Relaxed structures from a DFT study of Cd on Ga's site at the threading edge (a-type) dislocation in GaN (P63mc)

They can include metastable forms and reference structures, such as a clean host or a free molecule. Learned potentials proposed many of the starting structures, and made any amorphous part.

The defect in the dipole's cell (CdGa339N340, net moment 1 μB), relaxed in r2SCAN:
680
Lattice="27.1075 0 -0.0001 1.6682 27.6389 -0.0003 0 0 10.3674" pbc="T T T"
Ga 22.819 0.212 0.001
Ga 16.064 0.325 0
Ga 26.224 0.367 0.002
Ga 2.526 0.549 0.002
Ga 12.669 0.521 -0.001
Ga 5.921 0.7 0.001
Ga 9.281 0.693 0
Ga 0.73 3.1 -0.001
Ga 4.148 3.296 -0.001
Ga 7.609 3.465 0
Ga 21.16 8.376 -0.001
Ga 24.295 8.408 -0.001
Ga 27.404 8.527 0
Ga 19.635 11.175 0
Ga 22.706 11.155 0.001
Ga 25.764 11.252 0.001
Ga 21.175 13.914 0.001
Ga 18.154 14.043 -0.001
Ga 24.217 13.967 0.002
Ga 22.693 16.642 0.005
Ga 19.688 16.728 0.002
Ga 1.519 17.171 0.001
Ga 4.558 17.342 0
Ga 7.636 17.408 -0.001
Ga 26.971 19.884 0.004
Ga 2.938 20.057 0.002
Ga 12.32 20.105 -0.001
Ga 6.061 20.154 0.001
Ga 9.198 20.169 0
Ga 4.367 22.846 -0.001
Ga 7.614 22.91 -0.001
Ga 22.79 25.088 0
Ga 26.284 25.27 0.004
Ga 2.584 25.455 0.001
Ga 5.94 25.593 0
Ga 9.257 25.634 0
Ga 21.217 19.232 0.138
N 18.033 8.44 1.948
N 21.16 8.382 1.948
N 24.295 8.414 1.948
N 27.406 8.538 1.946
N 14.942 8.581 1.946
N 3.332 8.756 1.938
N 11.926 8.796 1.935
N 6.154 9.162 1.889
N 9.111 9.186 1.886
N 19.641 11.193 1.941
N 22.704 11.17 1.941
N 16.608 11.332 1.941
N 25.754 11.269 1.941
N 1.649 11.48 1.939
N 13.616 11.54 1.937
N 4.581 11.79 1.923
N 10.684 11.822 1.921
N 7.63 11.927 1.917
N 21.18 13.942 1.933
N 24.204 13.992 1.934
N 18.174 14.076 1.936
N 27.192 14.207 1.937
N 15.194 14.296 1.938
N 3.051 14.477 1.935
N 12.219 14.523 1.933
N 6.092 14.634 1.932
N 9.175 14.648 1.931
N 22.687 16.695 1.923
N 19.716 16.797 1.929
N 25.648 16.911 1.931
N 16.76 17.048 1.937
N 1.508 17.19 1.941
N 13.767 17.254 1.938
N 4.549 17.355 1.94
N 7.634 17.418 1.939
N 10.721 17.383 1.939
N 21.26 19.567 1.936
N 24.074 19.573 1.903
N 18.39 19.783 1.935
N 26.994 19.896 1.943
N 15.391 19.979 1.937
N 2.948 20.065 1.944
N 12.316 20.111 1.943
N 6.063 20.156 1.945
N 9.197 20.172 1.945
N 24.96 22.494 1.941
N 28.235 22.699 1.948
N 19.455 0.151 1.967
N 22.811 0.165 1.972
N 16.063 0.297 1.966
N 26.222 0.329 1.965
N 2.523 0.515 1.965
N 12.668 0.495 1.965
N 5.919 0.679 1.969
N 9.279 0.674 1.969
N 17.823 2.92 1.963
N 21.136 2.874 1.962
N 24.46 2.924 1.963
N 0.729 3.067 1.963
N 14.466 3.065 1.963
N 4.146 3.262 1.968
N 11.062 3.267 1.968
N 7.607 3.456 1.981
N 19.521 5.625 1.957
N 22.774 5.619 1.957
N 16.258 5.71 1.958
N 26.05 5.693 1.959
N 2.27 5.85 1.962
N 12.946 5.874 1.962
N 5.689 6.122 1.973
N 9.536 6.148 1.973
N 20.517 22.457 1.979
N 17.332 22.605 1.951
N 4.375 22.835 1.953
N 14.08 22.783 1.952
N 7.614 22.9 1.954
N 10.846 22.883 1.953
N 22.802 25.002 1.991
N 19.327 25.16 1.969
N 26.288 25.229 1.969
N 2.586 25.425 1.961
N 15.919 25.372 1.959
N 12.567 25.546 1.961
N 5.938 25.571 1.961
N 9.254 25.616 1.962
Ga 19.471 2.008 2.591
Ga 22.802 2.02 2.593
Ga 16.113 2.14 2.591
Ga 26.177 2.166 2.594
Ga 12.724 2.335 2.594
Ga 2.476 2.351 2.596
Ga 5.906 2.535 2.599
Ga 9.306 2.531 2.598
Ga 21.144 4.718 2.591
Ga 17.869 4.764 2.591
Ga 24.426 4.766 2.592
Ga 0.642 4.9 2.593
Ga 14.562 4.902 2.591
Ga 4.036 5.094 2.598
Ga 11.181 5.104 2.596
Ga 7.605 5.318 2.634
Ga 16.437 7.549 2.593
Ga 19.578 7.466 2.593
Ga 22.737 7.459 2.593
Ga 25.893 7.529 2.594
Ga 1.905 7.67 2.595
Ga 13.341 7.696 2.593
Ga 4.929 7.881 2.594
Ga 10.336 7.906 2.592
Ga 21.165 10.215 2.593
Ga 24.257 10.247 2.594
Ga 18.083 10.276 2.593
Ga 15.043 10.423 2.591
Ga 27.322 10.374 2.593
Ga 3.221 10.592 2.589
Ga 12.051 10.634 2.587
Ga 6.138 10.952 2.588
Ga 9.135 10.972 2.586
Ga 19.641 13.018 2.591
Ga 22.704 12.991 2.592
Ga 25.756 13.095 2.592
Ga 16.62 13.168 2.589
Ga 1.648 13.316 2.589
Ga 13.636 13.383 2.587
Ga 4.613 13.6 2.591
Ga 10.667 13.631 2.589
Ga 7.638 13.723 2.589
Ga 21.173 15.751 2.588
Ga 24.223 15.802 2.59
Ga 18.166 15.905 2.586
Ga 27.212 16.034 2.59
Ga 15.2 16.139 2.587
Ga 3.075 16.302 2.592
Ga 12.211 16.349 2.589
Ga 6.108 16.45 2.591
Ga 9.171 16.464 2.59
Ga 22.652 18.496 2.581
Ga 19.761 18.633 2.579
Ga 25.63 18.717 2.593
Ga 16.83 18.892 2.586
Ga 1.473 19.022 2.593
Ga 13.818 19.089 2.587
Ga 4.531 19.182 2.592
Ga 7.636 19.244 2.59
Ga 10.743 19.212 2.59
Ga 18.885 21.573 2.56
Ga 26.71 21.71 2.592
Ga 15.653 21.802 2.572
Ga 2.796 21.889 2.588
Ga 12.437 21.941 2.585
Ga 6.014 21.986 2.588
Ga 9.227 22.003 2.588
Ga 20.996 24.209 2.618
Ga 24.617 24.309 2.599
Ga 17.558 24.426 2.576
Ga 28.048 24.521 2.591
Ga 14.201 24.614 2.584
Ga 4.298 24.666 2.59
Ga 7.607 24.736 2.59
Ga 10.895 24.719 2.588
Ga 22.796 26.895 2.593
Ga 19.391 27.012 2.58
Ga 26.222 27.069 2.593
Ga 15.99 27.207 2.589
Ga 2.528 27.257 2.593
Ga 5.92 27.412 2.592
Ga 12.608 27.388 2.591
Ga 9.266 27.462 2.592
Ga 7.64 8.442 2.716
Ga 23.785 21.233 2.726
N 21.146 4.734 4.549
N 17.873 4.781 4.549
N 24.425 4.784 4.55
N 16.446 7.545 4.537
N 19.581 7.466 4.54
N 22.736 7.461 4.54
N 25.886 7.529 4.538
N 1.887 7.663 4.533
N 13.362 7.685 4.532
N 4.896 7.857 4.523
N 10.374 7.878 4.521
N 7.643 8.149 4.51
N 21.166 10.206 4.535
N 24.262 10.237 4.535
N 18.079 10.263 4.534
N 15.038 10.403 4.532
N 27.33 10.358 4.533
N 3.232 10.574 4.528
N 12.044 10.614 4.526
N 6.155 10.909 4.505
N 9.122 10.93 4.503
N 19.633 13 4.528
N 22.71 12.977 4.529
N 16.605 13.145 4.529
N 25.774 13.076 4.529
N 1.667 13.296 4.53
N 13.621 13.36 4.529
N 4.63 13.576 4.522
N 10.652 13.607 4.52
N 7.639 13.702 4.517
N 21.172 15.724 4.519
N 24.246 15.776 4.52
N 18.148 15.875 4.521
N 27.225 16.018 4.529
N 15.19 16.117 4.53
N 3.089 16.283 4.531
N 12.199 16.329 4.529
N 6.114 16.435 4.528
N 9.167 16.449 4.528
N 22.698 18.432 4.492
N 19.739 18.568 4.5
N 25.611 18.718 4.524
N 16.84 18.874 4.529
N 1.467 19.008 4.536
N 13.819 19.073 4.534
N 4.53 19.173 4.537
N 7.635 19.237 4.536
N 10.741 19.201 4.536
N 18.91 21.578 4.546
N 15.66 21.8 4.539
N 2.784 21.893 4.547
N 12.439 21.942 4.544
N 6.01 21.991 4.545
N 9.226 22.007 4.545
N 17.557 24.457 4.55
N 19.387 27.061 4.55
N 19.471 2.033 4.557
N 22.805 2.044 4.557
N 16.111 2.175 4.554
N 26.179 2.197 4.554
N 2.476 2.384 4.558
N 12.722 2.367 4.558
N 5.906 2.558 4.568
N 9.303 2.554 4.567
N 0.637 4.924 4.551
N 14.568 4.924 4.55
N 4.031 5.121 4.56
N 11.185 5.129 4.559
N 7.606 5.328 4.593
N 23.528 21.326 4.551
N 26.663 21.713 4.552
N 21 24.244 4.586
N 24.62 24.326 4.567
N 28.044 24.54 4.556
N 14.199 24.633 4.551
N 4.296 24.685 4.553
N 10.893 24.734 4.551
N 7.606 24.752 4.552
N 22.797 26.917 4.567
N 26.224 27.101 4.558
N 15.986 27.242 4.555
N 2.529 27.289 4.556
N 5.921 27.438 4.558
N 12.604 27.413 4.557
N 9.265 27.483 4.558
Ga 19.45 0.183 5.187
Ga 22.811 0.195 5.185
Ga 16.054 0.339 5.185
Ga 26.223 0.365 5.186
Ga 2.526 0.549 5.185
Ga 12.665 0.526 5.184
Ga 5.921 0.701 5.185
Ga 9.28 0.694 5.184
Ga 17.821 2.943 5.182
Ga 21.136 2.895 5.183
Ga 24.46 2.949 5.182
Ga 0.729 3.099 5.183
Ga 14.464 3.095 5.181
Ga 4.147 3.296 5.183
Ga 11.062 3.299 5.181
Ga 7.608 3.466 5.184
Ga 19.522 5.634 5.18
Ga 22.772 5.629 5.181
Ga 16.262 5.719 5.178
Ga 26.046 5.705 5.179
Ga 2.264 5.863 5.175
Ga 12.953 5.885 5.173
Ga 5.692 6.147 5.17
Ga 9.533 6.177 5.169
Ga 18.034 8.431 5.182
Ga 21.16 8.376 5.183
Ga 24.294 8.407 5.183
Ga 27.403 8.525 5.183
Ga 14.947 8.566 5.181
Ga 3.326 8.736 5.182
Ga 11.936 8.774 5.179
Ga 6.189 9.105 5.161
Ga 9.084 9.13 5.158
Ga 19.635 11.178 5.184
Ga 22.706 11.155 5.185
Ga 16.598 11.312 5.182
Ga 25.764 11.25 5.184
Ga 1.662 11.459 5.181
Ga 13.608 11.518 5.179
Ga 4.604 11.761 5.176
Ga 10.667 11.794 5.175
Ga 7.634 11.902 5.173
Ga 21.175 13.918 5.185
Ga 24.218 13.966 5.186
Ga 18.157 14.05 5.182
Ga 27.21 14.185 5.183
Ga 15.179 14.275 5.179
Ga 3.073 14.454 5.182
Ga 12.204 14.501 5.18
Ga 6.104 14.617 5.18
Ga 9.17 14.631 5.179
Ga 22.699 16.643 5.186
Ga 19.696 16.745 5.186
Ga 25.659 16.899 5.184
Ga 16.75 17.032 5.181
Ga 1.523 17.169 5.184
Ga 13.759 17.236 5.182
Ga 4.56 17.342 5.184
Ga 7.638 17.408 5.183
Ga 10.717 17.37 5.183
Ga 24.037 19.595 5.183
Ga 18.418 19.767 5.193
Ga 26.982 19.882 5.184
Ga 15.404 19.966 5.185
Ga 2.945 20.057 5.186
Ga 12.323 20.104 5.183
Ga 6.064 20.154 5.184
Ga 9.2 20.169 5.184
Ga 24.908 22.493 5.182
Ga 17.326 22.624 5.189
Ga 28.22 22.708 5.182
Ga 4.373 22.847 5.183
Ga 14.089 22.791 5.182
Ga 7.616 22.91 5.183
Ga 10.851 22.891 5.182
Ga 22.809 25.044 5.204
Ga 19.287 25.24 5.199
Ga 26.288 25.266 5.189
Ga 15.915 25.402 5.185
Ga 2.586 25.456 5.185
Ga 5.941 25.593 5.184
Ga 9.256 25.634 5.183
Ga 12.569 25.565 5.182
Ga 21.256 19.247 5.332
Ga 20.427 22.55 5.337
N 16.053 0.314 7.148
N 26.222 0.329 7.149
N 2.523 0.515 7.148
N 12.665 0.498 7.149
N 17.822 2.923 7.146
N 21.137 2.876 7.146
N 24.46 2.924 7.146
N 0.729 3.067 7.147
N 14.462 3.071 7.146
N 19.521 5.626 7.14
N 22.774 5.62 7.141
N 16.257 5.711 7.142
N 26.05 5.693 7.142
N 2.271 5.85 7.146
N 12.944 5.876 7.145
N 18.033 8.44 7.131
N 21.16 8.382 7.132
N 24.295 8.413 7.132
N 27.406 8.538 7.13
N 14.941 8.582 7.129
N 3.332 8.757 7.121
N 11.925 8.797 7.119
N 6.154 9.162 7.073
N 9.111 9.186 7.07
N 19.641 11.192 7.124
N 22.704 11.168 7.125
N 16.607 11.331 7.124
N 25.755 11.267 7.125
N 1.649 11.481 7.123
N 13.616 11.54 7.121
N 4.581 11.79 7.107
N 10.684 11.822 7.105
N 7.63 11.927 7.101
N 21.179 13.938 7.116
N 24.207 13.987 7.118
N 18.172 14.073 7.118
N 27.191 14.208 7.122
N 15.194 14.296 7.121
N 3.051 14.478 7.119
N 12.219 14.523 7.117
N 6.092 14.634 7.116
N 9.174 14.648 7.115
N 22.692 16.678 7.104
N 19.712 16.788 7.111
N 25.646 16.915 7.118
N 16.759 17.049 7.119
N 1.507 17.191 7.124
N 13.767 17.255 7.122
N 4.549 17.356 7.124
N 7.634 17.418 7.123
N 10.72 17.383 7.123
N 21.266 19.53 7.126
N 24.065 19.575 7.104
N 18.395 19.785 7.109
N 26.991 19.896 7.124
N 15.391 19.982 7.123
N 2.946 20.065 7.128
N 12.316 20.111 7.127
N 6.062 20.156 7.129
N 9.197 20.172 7.129
N 24.939 22.49 7.143
N 17.321 22.61 7.133
N 28.225 22.696 7.138
N 4.372 22.834 7.138
N 14.078 22.783 7.136
N 7.613 22.9 7.138
N 10.845 22.883 7.137
N 19.289 25.213 7.149
N 2.585 25.424 7.145
N 15.912 25.377 7.146
N 12.565 25.546 7.145
N 5.938 25.57 7.145
N 9.253 25.616 7.145
N 19.452 0.156 7.155
N 22.812 0.168 7.152
N 5.919 0.679 7.153
N 9.278 0.674 7.153
N 4.146 3.261 7.151
N 11.061 3.269 7.151
N 7.606 3.456 7.165
N 5.689 6.122 7.157
N 9.535 6.149 7.157
N 20.548 22.463 7.175
N 22.816 25.014 7.161
N 26.288 25.228 7.153
Ga 19.471 2.012 7.776
Ga 22.803 2.022 7.776
Ga 16.108 2.149 7.778
Ga 26.178 2.166 7.777
Ga 12.722 2.337 7.779
Ga 2.476 2.351 7.78
Ga 5.905 2.535 7.782
Ga 9.306 2.532 7.782
Ga 21.144 4.72 7.776
Ga 17.869 4.766 7.775
Ga 24.426 4.766 7.775
Ga 0.643 4.9 7.776
Ga 14.56 4.905 7.775
Ga 4.036 5.094 7.782
Ga 11.18 5.105 7.78
Ga 7.604 5.318 7.818
Ga 16.437 7.55 7.776
Ga 19.578 7.466 7.776
Ga 22.737 7.459 7.777
Ga 25.893 7.529 7.777
Ga 1.905 7.67 7.778
Ga 13.341 7.698 7.777
Ga 4.929 7.881 7.778
Ga 10.336 7.906 7.776
Ga 21.165 10.214 7.777
Ga 24.258 10.246 7.777
Ga 18.083 10.276 7.776
Ga 15.042 10.422 7.775
Ga 27.323 10.373 7.777
Ga 3.221 10.593 7.773
Ga 12.05 10.635 7.771
Ga 6.138 10.952 7.771
Ga 9.135 10.972 7.77
Ga 19.64 13.016 7.774
Ga 22.704 12.989 7.775
Ga 25.758 13.092 7.776
Ga 16.618 13.167 7.772
Ga 1.648 13.317 7.773
Ga 13.636 13.383 7.77
Ga 4.612 13.6 7.774
Ga 10.667 13.631 7.773
Ga 7.638 13.723 7.773
Ga 21.171 15.746 7.77
Ga 24.227 15.796 7.774
Ga 18.163 15.901 7.768
Ga 27.211 16.037 7.774
Ga 15.2 16.14 7.77
Ga 3.075 16.302 7.775
Ga 12.21 16.349 7.773
Ga 6.108 16.45 7.775
Ga 9.171 16.464 7.774
Ga 22.653 18.472 7.766
Ga 19.758 18.625 7.761
Ga 25.624 18.726 7.779
Ga 16.834 18.895 7.771
Ga 1.469 19.023 7.776
Ga 13.819 19.09 7.773
Ga 4.529 19.182 7.775
Ga 7.635 19.244 7.774
Ga 10.743 19.212 7.773
Ga 18.903 21.579 7.775
Ga 26.687 21.706 7.774
Ga 15.654 21.805 7.772
Ga 2.79 21.889 7.772
Ga 12.436 21.941 7.77
Ga 6.012 21.986 7.772
Ga 9.226 22.003 7.772
Ga 20.974 24.235 7.787
Ga 24.613 24.314 7.784
Ga 17.556 24.431 7.771
Ga 28.046 24.52 7.775
Ga 14.199 24.614 7.771
Ga 4.297 24.665 7.774
Ga 7.606 24.736 7.774
Ga 10.894 24.719 7.773
Ga 22.797 26.899 7.78
Ga 19.378 27.032 7.787
Ga 26.221 27.069 7.776
Ga 15.987 27.211 7.775
Ga 2.528 27.256 7.777
Ga 5.92 27.412 7.776
Ga 12.607 27.389 7.775
Ga 9.266 27.462 7.776
Ga 7.64 8.442 7.9
Ga 23.675 21.256 7.857
N 19.47 2.039 9.741
N 22.812 2.059 9.74
N 16.11 2.171 9.74
N 26.181 2.2 9.738
N 2.477 2.384 9.742
N 12.723 2.364 9.743
N 21.146 4.736 9.733
N 17.872 4.782 9.733
N 24.428 4.789 9.733
N 0.638 4.925 9.734
N 14.567 4.922 9.735
N 4.032 5.122 9.744
N 11.185 5.128 9.744
N 16.446 7.544 9.721
N 19.581 7.466 9.724
N 22.737 7.462 9.724
N 25.887 7.531 9.722
N 1.888 7.664 9.717
N 13.362 7.683 9.715
N 4.896 7.858 9.706
N 10.373 7.877 9.704
N 7.643 8.149 9.693
N 21.166 10.206 9.719
N 24.263 10.238 9.719
N 18.079 10.261 9.718
N 15.036 10.401 9.716
N 27.33 10.36 9.717
N 3.231 10.575 9.712
N 12.042 10.613 9.71
N 6.154 10.909 9.689
N 9.122 10.93 9.686
N 19.632 12.997 9.712
N 22.711 12.976 9.713
N 16.601 13.14 9.712
N 25.773 13.078 9.713
N 1.665 13.299 9.714
N 13.617 13.356 9.713
N 4.629 13.577 9.706
N 10.651 13.607 9.704
N 7.638 13.702 9.701
N 21.171 15.718 9.703
N 24.242 15.779 9.705
N 18.139 15.862 9.705
N 27.217 16.026 9.713
N 15.181 16.107 9.713
N 3.085 16.285 9.714
N 12.196 16.328 9.713
N 6.112 16.436 9.712
N 9.165 16.449 9.712
N 22.679 18.431 9.682
N 19.711 18.536 9.684
N 25.587 18.737 9.709
N 16.814 18.845 9.711
N 1.456 19.011 9.72
N 13.812 19.071 9.718
N 4.525 19.174 9.721
N 7.632 19.237 9.72
N 10.738 19.202 9.719
N 23.416 21.366 9.723
N 18.847 21.491 9.702
N 26.629 21.712 9.734
N 15.66 21.801 9.733
N 2.773 21.893 9.731
N 12.438 21.943 9.729
N 6.006 21.991 9.729
N 9.224 22.007 9.729
N 17.582 24.447 9.74
N 21.071 24.383 9.712
N 28.04 24.54 9.739
N 14.205 24.633 9.736
N 4.294 24.684 9.737
N 10.894 24.734 9.735
N 7.605 24.751 9.735
N 26.228 27.106 9.742
N 15.99 27.236 9.74
N 2.529 27.289 9.74
N 5.921 27.437 9.742
N 12.605 27.413 9.741
N 9.265 27.483 9.742
N 5.907 2.558 9.751
N 9.304 2.553 9.751
N 7.606 5.328 9.777
N 24.615 24.34 9.753
N 22.823 26.964 9.751
N 19.387 27.052 9.752
Cd 21.066 22.17 10.19
Ga 6.189 9.106 10.344
Ga 9.084 9.13 10.341
Ga 19.451 0.184 10.362
Ga 17.82 2.943 10.365
Ga 21.137 2.897 10.365
Ga 24.464 2.955 10.366
Ga 14.466 3.091 10.365
Ga 11.063 3.297 10.365
Ga 19.522 5.634 10.364
Ga 22.773 5.63 10.364
Ga 16.261 5.718 10.361
Ga 26.047 5.707 10.363
Ga 2.265 5.864 10.358
Ga 12.953 5.883 10.356
Ga 5.693 6.148 10.354
Ga 9.534 6.176 10.353
Ga 18.034 8.43 10.366
Ga 14.946 8.565 10.365
Ga 3.326 8.737 10.365
Ga 11.936 8.773 10.363
Ga 16.597 11.309 10.366
Ga 1.661 11.461 10.365
Ga 13.606 11.516 10.362
Ga 4.604 11.762 10.36
Ga 10.666 11.793 10.358
Ga 7.633 11.902 10.357
Ga 27.208 14.19 10.366
Ga 15.176 14.269 10.363
Ga 3.072 14.455 10.365
Ga 12.203 14.5 10.363
Ga 6.103 14.618 10.364
Ga 9.169 14.631 10.363
Ga 25.65 16.908 10.366
Ga 16.74 17.019 10.364
Ga 13.756 17.235 10.364
Ga 10.715 17.371 10.366
Ga 24.004 19.611 10.356
Ga 18.388 19.754 10.359
Ga 15.401 19.967 10.362
Ga 24.881 22.507 10.353
Ga 17.393 22.596 10.352
Ga 28.205 22.708 10.361
Ga 14.096 22.789 10.362
Ga 10.851 22.891 10.365
Ga 19.369 25.173 10.359
Ga 15.937 25.388 10.362
Ga 12.573 25.563 10.365
